Computed values

Within transition-state theory on rev-vdW-DF2//r²SCAN+rVV10, the reaction [C4H9O3P]H* + Ru(EtCp)2 → [C4H9O3P]Ru(EtCp)* + EtCpH (Ru(EtCp)2 = bis(ethylcyclopentadienyl)ruthenium) at a full inhibitor layer of butylphosphonic acid (bound by BuPO3H2 + OH* → PC4H10O3* + H2O; 1.4 per nm²), less one molecule per cell, on amorphous WO3 surface bearing 4.1 OH groups per square nanometer, a model of the native oxide on W metal (supercell area 1.46 nm², p_gas = 10 Pa) (remark: not checked against measurements; one patch of a glass that a learned potential made; the product can fall back, so it assumes a further step that takes 1 s; with estimated vibrations) is found to have a base-10 logarithm of the per-site net rate in s⁻¹ at 150 °C, assuming no competing reactions of -16.2, a base-10 logarithm of the per-site net rate in s⁻¹ at 250 °C, assuming no competing reactions of -14.1 and a base-10 logarithm of the per-site net rate in s⁻¹ at 350 °C, assuming no competing reactions of -11.2.
Within r²SCAN on PBEsol geometries, non-crystalline PdAl (melt-quench model) (remark: a learned potential made the glass) is found to have a density of states at the Fermi level of 0.28 states/(eV atom) and an energy above the P213 crystal of 0.214 eV/atom.
the gas-phase dissociation AlMe(tBu) → Al(tBu) + CH3 was studied in PBE0-D3(BJ)//ωB97X-D3(BJ) (remark: not checked against measurements), where its bond dissociation energy at 0 K equals 1.99 eV.
the dissociative (e,2e) ionization of gas-phase CoF(CO)3 to CO⁺ and neutral CoF(CO)2 was studied in ωB97M-V//ωB97X-D3(BJ) (remark: not checked against measurements; a ground state's spin is unsure), where its thermodynamic energy threshold E_thr at 0 K equals 15.00 eV.
Within CCSD(T)//ωB97X-D3(BJ), the CHFCl⁺ + F + 2e⁻ channel in electron ionization of gaseous CHF2Cl is found to have a thermodynamic energy threshold E_thr at 0 K of 13.46 eV.
Within rev-vdW-DF2, the reaction Rh(acac)3* + H* → Rh(acac)2* + Hacac* on Rh(211) (Hacac: acetylacetone (enol), acac: acetylacetonate) (remark: this method missed its lab check; the saddle is only one stage's, and another may be higher; DFT didn't follow the whole path) is found to have an Ea relative to separately adsorbed reactants of 1.52 eV.
the fcc Cu Σ7(111) twist GB with a solute O atom (energetically preferred site, 1.16 nm² of boundary area per solute atom) was studied in r²SCAN, where its solute-to-nearest-Cu distance for the O solute equals 1.99 Å, its Bader charge of solute O equals -1.14 e and its Voronoi cell volume of the O solute equals 8.3 Å3.
Within scalar-relativistic r²SCAN, an isolated pair of neutral Mo and Sb atoms (lowest electronic state found) is found to have a HOMO energy at 0.35 Å of -5.08 eV, a HOMO energy at 0.4 Å of -3.94 eV, a HOMO energy at 0.45 Å of -4.03 eV, a HOMO energy at 0.5 Å of -5.15 eV, a HOMO energy at 0.6 Å of -3.87 eV and a HOMO energy at 0.7 Å of -3.98 eV.
the aqueous [Ru(OH)2(H2O)4]⁺/[Ru(OH)2(H2O)4] redox couple was studied in r²SCAN-D4/SMD//B3LYP-D4 with no outer waters and a literature proton hydration energy (remark: the same calculation in ωB97M-V/SMD missed its lab check; the method's mean absolute error on like measurements is 0.26 V), where its standard-state reduction potential referenced to SHE equals -1.25 V.
Within rev-vdW-DF2//r²SCAN+rVV10, the reaction O-H* + AlMe2(OiPr) → O-AlMe(OiPr)* + CH4 (first ligand exchange) on α-cristobalite SiO2(101) with 4.9 single Si-OH groups per nm² (1.63 nm² simulation cell) (remark: not checked against measurements) is found to have a binding energy before reaction (negative if bound) of -1.44 eV, a ΔE_rxn from the separated reactants to the separated products of -2.97 eV, a ΔE_rxn from the separated reactants to the adsorbed products, prior to desorption of -3.11 eV and a desorption energy of the gaseous product of 0.14 eV.
CCHCHCC(a) → CCHCHC(a) + C(a) on the ruthenium (0001) surface was studied in harmonic transition-state theory on optB88-vdW//rev-vdW-DF2 (remark: the same calculation in rev-vdW-DF2 missed its lab check on barriers), where its log10 k_fwd (s⁻¹) at 200 °C equals 1.1, its log10 k_fwd (s⁻¹) at 300 °C equals 3.2, its log10 k_fwd (s⁻¹) at 400 °C equals 4.7 and its 300 °C reverse rate constant per site at unit coverages, log10(k/s⁻¹) equals -1.8.
Within ωB97M-V/SMD//B3LYP-D4, the first transition state in the aqueous cleavage of the Si-Si bond of Si(SiH3)(PH2)(OH)-SiH3 (a cluster model of silicon with phosphorus) by HF2⁻ (3 further explicit waters, etchant at 1 mol/L, associative path; at this point: Si-F forms and 2 H transfers) is found to have a Si–Si(leaving group) Wiberg bond index of 0.93, an IAO charge on the central Si atom of 0.77 e, a charge of the departing Si atom in the intrinsic atomic orbital basis of 0.34 e and a Si-F Wiberg bond order (forming bond) of 0.21.
Within PBE0-D3(BJ), the gas-phase reaction Al(C2H5)2Cp → AlCp + CH3CH2CH2CH3 (remark: not checked against measurements) is found to have a molar enthalpy of reaction at 298 K of 19.7 kJ/mol and a molar reaction entropy at 298 K, 1 bar of 127 J/(mol K).
Si3N4 (P63/m) (structure type β-Si3N4, tensile axis ∥ [10-11], other σij = 0) was studied in HSE06 on r²SCAN geometries (remark: on a coarse k-mesh that may miss the band edges), where its energy gap Eg at the strain of maximum r2SCAN stress equals 2.66 eV.
Within rev-vdW-DF2 on r²SCAN+rVV10 geometries, the reaction Na-O + H2O → Na-OH + H-O of one molecule with one Na-O bond in glassy Na2Si2O5 (at one 2.2 Å bond picked for a low transition state and for a low product, with the attacked Na bonded to 3 O, and the leaving O to 1 Si and 2 Na at angles of 87° and 145° to the bond) (remark: not checked against measurements; a learned potential made the glass; other bonds change too; the search is unsure in glasses with a metal) is found to have an energy of the unreacted molecule adjacent to the bond vs. the isolated molecule and guest-free glass of -1.11 eV.
Within scalar-relativistic Hartree-Fock, a free pair of neutral oxygen and antimony atoms (head-on impact, CM-frame energies, lowest electronic state obtained) (remark: not checked against measurements) is found to have a closest-approach distance at 1 eV of 1.579 Å, a closest-approach distance at 3 eV of 1.491 Å, a closest-approach distance at 10 eV of 1.345 Å, a closest-approach distance at 30 eV of 1.169 Å, a closest-approach distance at 100 eV of 0.927 Å and a closest-approach distance at 300 eV of 0.688 Å.
Within DD-r²SCAN, Mo on Zn's site in wurtzite ZnO (P63mc) (in its lowest form at each charge) (remark: not checked against measurements) is found to have a lowest eigenvalue of the elastic dipole tensor in charge state +2, with the Fermi level at the VBM (positive for lattice expansion) of 6.5 eV, an intermediate principal value of the force dipole tensor (elastic dipole, positive for dilation of the crystal) in the +2 charge state, EF at the valence band top of 13.5 eV and a most positive principal value of the elastic dipole tensor for charge state +2, Fermi level pinned at the VBM (positive for an expansive defect) of 13.5 eV.
Within PBEsol on HSE06 geometries, a Fe interstitial defect (Fe_i) in Si (charge 0, spin 1, about Td symmetry, nucleus: Si with 4 Si at 2.35 to 2.36 Å, 4.72 Å from the atom with the most spin, mean of 4 alike) (remark: the isotropic part lacks core polarization) is found to have an isotropic HFCC of ²⁹Si of 1.08 MHz and an axial component b of the ²⁹Si hyperfine tensor (A∥ = a + 2b) of -0.18 MHz.
ThCr2Si2-type LaPd2As2 (r2SCAN-optimized geometry) was studied in r²SCAN with spin–orbit coupling + Boltzmann transport with a constant mean free path (remark: the same calculation in r2SCAN missed its lab check), where its apparent carrier conc. n_Hall at 295 K (from magnitude of avg. RH) equals 1.83 ×10²² cm⁻³ and its Hall mobility at 295 K divided by the mean free path in nm equals 1.80 cm²/Vs.
an Mo atom dissolved interstitially in amorphous Ta2O5 (q = 0, average of the lowest-energy sites of the cells) was studied in r²SCAN (remark: this method missed its lab check; a learned potential made the glass), where its nearest-neighbor distance of Mo equals 2.10 Å.
Within rev-vdW-DF2, *HCN → *CH + *N on the Al/Co-terminated CoAl(110) facet (remark: this method missed its lab check) is found to have a reaction barrier measured from the adsorbed reactant of 1.60 eV and an apparent activation energy relative to the gas-phase reactant of -0.68 eV.
A Zr self-interstitial (Zr_i) in baddeleyite (ZrO2) (charge -1, spin 1/2, about C1 symmetry, nucleus: Zr with 7 O at 2.04 to 2.29 Å, 3.37 Å from the atom with the most spin) was studied in PBEsol on HSE06 geometries (remark: hardly checked against measurements for such a metal; much of the isotropic part may be the PAW potential's error; the isotropic part is numerically unsure by about 3 MHz; the orbital term is left out, and may be large; the isotropic part lacks core polarization), where its ⁹¹Zr isotropic hyperfine coupling constant equals -13.4 MHz.
Within r²SCAN+rVV10, wurtzite GaN with Zn on 8.33% of the cation sites and Si on 8.33% of the cation sites ((0001) film at -2% biaxial strain, one quasi-random Ga40Zn4Si4N48 cell) is found to have an average Bader charge per Ga atom of 1.68 e, an average Bader charge per Zn atom of 1.12 e, an average Bader charge per Si atom of 3.15 e and an average Bader charge per N atom of -1.75 e.
a free pair of neutral argon and bromine atoms (lowest-lying state found, unrestricted orbitals) was studied in scalar-relativistic r²SCAN, where its total spin squared ⟨S²⟩ at an interatomic distance of 1.8 Å equals 0.75, its total spin squared ⟨S²⟩ at an interatomic distance of 2 Å equals 0.75, its total spin squared ⟨S²⟩ at an interatomic distance of 2.2 Å equals 0.75, its total spin squared ⟨S²⟩ at an interatomic distance of 2.4 Å equals 0.75, its total spin squared ⟨S²⟩ at an interatomic distance of 2.6 Å equals 0.75 and its total spin squared ⟨S²⟩ at an interatomic distance of 2.8 Å equals 0.75.